Simulation summary

With PBEsol+D3(BJ), we obtain for a (110)-oriented surface of c-boron phosphide (film thickness 11.3 Å) a VBM depth below vacuum of 5.5 eV.
Calculations on a (110)-oriented surface of cubic diamond (carbon) (H-capped slab of thickness 6.3 Å) with PBEsol yield a VBM depth below vacuum of 3.3 eV.
With HSE06@PBE, we obtain for the (110) surface of NaSi2N3 (Cmc21) (4.8 Å film) a VBM depth below vacuum of 5.1 eV.
Calculations on a (11-20)-oriented surface of LaAgF4 (lanthanum silver fluoride) (R-3m) (film thickness 6.2 Å) with HSE06@PBE yield a VBM depth below vacuum of 7.1 eV.
With r2SCAN+D4, we obtain for the (0001) surface of β-Si3N4 (P63/m) (7.3 Å film) a VBM depth below vacuum of 6.0 eV.
With LDA, we obtain for a (11-20)-oriented surface of R8 germanium (R-3) (H-capped slab of thickness 12.5 Å) a VBM depth below vacuum of 4.5 eV.
Calculations on a (100)-oriented surface of Si3GeSn2 (Imm2) (H-capped slab of thickness 6.2 Å) with HSE06@PBE yield a VBM depth below vacuum of 5.0 eV.
Calculations on a (110)-oriented surface of HP3-silicon disulfide (film thickness 10.0 Å) with HSE06@PBE yield a VBM depth below vacuum of 7.5 eV.
With HSE03, we obtain for a (11-20)-oriented surface of wurtzite cadmium oxide (P6_3mc) (film thickness 3.6 Å) a VBM depth below vacuum of 6.8 eV.
With PBE0@PBE, we obtain for a (110)-oriented surface of aluminum nitride (F-43m) (film thickness 12.4 Å) a VBM depth below vacuum of 7.0 eV. In experiments on AlN (P63mc), the ionisation energy is 9.5 eV (air-exposed epitaxial film, unchanged after sputter and anneal, synchrotron ARUPS).
Calculations on a nanosheet of WMoO6 (tungsten molybdenum oxide) (Pmc2_1) (2 ML) with optB86b-vdW (remark: doubtful) yield a VBM depth below vacuum of 7.8 eV.
Calculations on a (100)-oriented surface of BaTeS2 (P-42_1m) (film thickness 3.6 Å) with HSE06@PBE yield a VBM depth below vacuum of 4.9 eV.